DFT (r2SCAN) run on Zr2Ti2N3 (C2/m, no. 12) finished: G = 128 GPa, E-modulus = 322 GPa, negative ratio of transverse to axial strain = 0.26, crystal density = 6.17 g/cm^3, inverse volume compressibility = 219 GPa, Ranganathan–Ostoja-Starzewski anisotropy index = 0.39
DFT (r2SCAN) run on Ba2AgAu3 (Fmmm, no. 69) finished: G = 18.3 GPa, E-modulus = 48.7 GPa, negative ratio of transverse to axial strain = 0.33, crystal density = 9.42 g/cm^3, inverse volume compressibility = 43.7 GPa, Ranganathan–Ostoja-Starzewski anisotropy index = 0.44
r2SCAN+U run on LaCuMgFeO6 (Pc, no. 7) finished: G = 55.0 GPa, E-modulus = 144 GPa, negative ratio of transverse to axial strain = 0.31, crystal density = 5.69 g/cm^3, inverse volume compressibility = 111 GPa, Ranganathan–Ostoja-Starzewski anisotropy index = 1.2
r2SCAN+rVV10 run on Rb4CdCl6 (R-3c, no. 167) finished: G = 11.1 GPa, E-modulus = 28.1 GPa, negative ratio of transverse to axial strain = 0.26, crystal density = 3.26 g/cm^3, inverse volume compressibility = 19.7 GPa, Ranganathan–Ostoja-Starzewski anisotropy index = 0.19
DFT (r2SCAN) run on L12 LuPt3 (Pm-3m) finished: G = 86.5 GPa, E-modulus = 227 GPa, negative ratio of transverse to axial strain = 0.31, crystal density = 19 g/cm^3, inverse volume compressibility = 202 GPa, Ranganathan–Ostoja-Starzewski anisotropy index = 0.25
DFT (r2SCAN) run on Sr2CaAl9 (R-3m, no. 166) finished: G = 35.3 GPa, E-modulus = 88.2 GPa, negative ratio of transverse to axial strain = 0.25, crystal density = 2.95 g/cm^3, inverse volume compressibility = 58.3 GPa, Ranganathan–Ostoja-Starzewski anisotropy index = 0.13
DFT (r2SCAN) run on SrLaPt8B2 (P6/mmm, no. 191) finished: G = 67.7 GPa, E-modulus = 181 GPa, negative ratio of transverse to axial strain = 0.34, crystal density = 15 g/cm^3, inverse volume compressibility = 185 GPa, Ranganathan–Ostoja-Starzewski anisotropy index = 0.24
DFT (r2SCAN) run on MgAg4Zn5 (P4/mmm, no. 123) finished: G = 26.4 GPa, E-modulus = 72.2 GPa, negative ratio of transverse to axial strain = 0.37, crystal density = 8.23 g/cm^3, inverse volume compressibility = 91.7 GPa, Ranganathan–Ostoja-Starzewski anisotropy index = 12
r2SCAN+rVV10 run on BiSc3Te2 (I4/mmm) finished: G = 36.9 GPa, E-modulus = 93.7 GPa, negative ratio of transverse to axial strain = 0.27, crystal density = 6.45 g/cm^3, inverse volume compressibility = 67.9 GPa, Ranganathan–Ostoja-Starzewski anisotropy index = 1.8
DFT (r2SCAN) run on ZrPd6Zn (P4/mmm) finished: G = 56.0 GPa, E-modulus = 152 GPa, negative ratio of transverse to axial strain = 0.36, crystal density = 10.8 g/cm^3, inverse volume compressibility = 175 GPa, Ranganathan–Ostoja-Starzewski anisotropy index = 2.0
r2SCAN+rVV10 run on Zn3Ga2Te6 (C2, no. 5) finished: G = 23.3 GPa, E-modulus = 58.8 GPa, negative ratio of transverse to axial strain = 0.26, crystal density = 5.67 g/cm^3, inverse volume compressibility = 41.2 GPa, Ranganathan–Ostoja-Starzewski anisotropy index = 0.79
r2SCAN+rVV10 run on Ba4As3 (I-43d, no. 220) finished: G = 15.1 GPa, E-modulus = 39.6 GPa, negative ratio of transverse to axial strain = 0.31, crystal density = 5.28 g/cm^3, inverse volume compressibility = 35.0 GPa, Ranganathan–Ostoja-Starzewski anisotropy index = 0.57
DFT (r2SCAN) run on La4NiPd3 (Pmm2, no. 25) finished: G = 17.2 GPa, E-modulus = 47.7 GPa, negative ratio of transverse to axial strain = 0.38, crystal density = 7.78 g/cm^3, inverse volume compressibility = 67.7 GPa, Ranganathan–Ostoja-Starzewski anisotropy index = 0.74
DFT (r2SCAN) run on Sc2CuGe (P21/m) finished: G = 54.0 GPa, E-modulus = 136 GPa, negative ratio of transverse to axial strain = 0.26, crystal density = 5.10 g/cm^3, inverse volume compressibility = 93.2 GPa, Ranganathan–Ostoja-Starzewski anisotropy index = 0.77
DFT (r2SCAN) run on AgPtF5 (C2/c, no. 15) finished: G = 13.9 GPa, E-modulus = 37.0 GPa, negative ratio of transverse to axial strain = 0.34, crystal density = 6.02 g/cm^3, inverse volume compressibility = 34.4 GPa, Ranganathan–Ostoja-Starzewski anisotropy index = 1.5
DFT (r2SCAN) run on YMgAg (P-62m, no. 189) finished: G = 19.0 GPa, E-modulus = 51.6 GPa, negative ratio of transverse to axial strain = 0.36, crystal density = 5.21 g/cm^3, inverse volume compressibility = 61.6 GPa, Ranganathan–Ostoja-Starzewski anisotropy index = 2.2
DFT (r2SCAN) run on Mg2Ta2Ir3 (R-3m, no. 166) finished: G = 73.3 GPa, E-modulus = 190 GPa, negative ratio of transverse to axial strain = 0.29, crystal density = 13.3 g/cm^3, inverse volume compressibility = 147 GPa, Ranganathan–Ostoja-Starzewski anisotropy index = 0.46
DFT (r2SCAN) run on Ru2Si (Pnma, no. 62) finished: G = 110 GPa, E-modulus = 291 GPa, negative ratio of transverse to axial strain = 0.33, crystal density = 9.81 g/cm^3, inverse volume compressibility = 279 GPa, Ranganathan–Ostoja-Starzewski anisotropy index = 0.28; vs expt.: density = 9.75 g/cm³ (orthorhombic)
DFT (r2SCAN) run on Y3PtSi3 (C2/m, no. 12) finished: G = 67.6 GPa, E-modulus = 167 GPa, negative ratio of transverse to axial strain = 0.24, crystal density = 6.33 g/cm^3, inverse volume compressibility = 105 GPa, Ranganathan–Ostoja-Starzewski anisotropy index = 0.13
DFT (r2SCAN) run on AgZnIn2 (Amm2, no. 38) finished: G = 20.2 GPa, E-modulus = 54.4 GPa, negative ratio of transverse to axial strain = 0.35, crystal density = 8.02 g/cm^3, inverse volume compressibility = 55.4 GPa, Ranganathan–Ostoja-Starzewski anisotropy index = 0.88
DFT (r2SCAN) run on Zr3Ti3Au2 (Pmm2, no. 25) finished: G = 63.7 GPa, E-modulus = 164 GPa, negative ratio of transverse to axial strain = 0.29, crystal density = 8.95 g/cm^3, inverse volume compressibility = 129 GPa, Ranganathan–Ostoja-Starzewski anisotropy index = 0.22
DFT (r2SCAN) run on MgIrCuZn (Pmmm) finished: G = 66.9 GPa, E-modulus = 175 GPa, negative ratio of transverse to axial strain = 0.30, crystal density = 10.4 g/cm^3, inverse volume compressibility = 149 GPa, Ranganathan–Ostoja-Starzewski anisotropy index = 1.2
DFT (r2SCAN) run on Y3Al4Si6 (P-3m1, no. 164) finished: G = 44.4 GPa, E-modulus = 113 GPa, negative ratio of transverse to axial strain = 0.28, crystal density = 3.51 g/cm^3, inverse volume compressibility = 84.5 GPa, Ranganathan–Ostoja-Starzewski anisotropy index = 0.48
DFT (r2SCAN) run on BaPdO2 (Cmcm, no. 63) finished: G = 26.9 GPa, E-modulus = 72.5 GPa, negative ratio of transverse to axial strain = 0.35, crystal density = 6.02 g/cm^3, inverse volume compressibility = 72.3 GPa, Ranganathan–Ostoja-Starzewski anisotropy index = 1.2